First-principles data

dielectric-dependent PBE0 run on Si with an amorphous Al0.5Sm0.5O1.09N0.27 overlayer (remark: a learned potential made the glass; this method failed its lab check; 4f levels left out) finished: calculated insulator band gap = 4.665 eV
dielectric-dependent PBE0 run on Si with an amorphous Nb0.7B0.3O2.2 overlayer (remark: a learned potential made the glass; this method failed its lab check) finished: calculated insulator band gap = 5.450 eV
dielectric-dependent PBE0 run on 4H-SiC with an amorphous Hf0.7In0.3O1.85 overlayer (remark: a learned potential made the glass) finished: calculated insulator band gap = 4.877 eV
dielectric-dependent PBE0 run on InP with an amorphous Hf2Y2O7 overlayer (remark: a learned potential made the glass; this method failed its lab check) finished: calculated insulator band gap = 6.184 eV
dielectric-dependent PBE0 run on 4H-SiC with an amorphous SiO0.44N1.04 overlayer (remark: a learned potential made the glass) finished: calculated insulator band gap = 5.788 eV
dielectric-dependent PBE0 run on GaAs with an amorphous Al0.7Mg0.3O1.35 overlayer (remark: a learned potential made the glass; this method failed its lab check) finished: calculated insulator band gap = 6.956 eV
dielectric-dependent PBE0 run on amorphous Si0.7P0.3O2.15 on GaN (remark: a learned potential made the glass) finished: calculated insulator band gap = 9.370 eV
dielectric-dependent PBE0 run on 4H-SiC with an amorphous BaSrO (Ba content 70%) overlayer (remark: a learned potential made the glass) finished: calculated insulator band gap = 3.626 eV
dielectric-dependent PBE0 run on amorphous Tm0.5Zn0.5O0.91N0.23 on 4H-SiC (remark: a learned potential made the glass; 4f levels left out) finished: calculated insulator band gap = 3.319 eV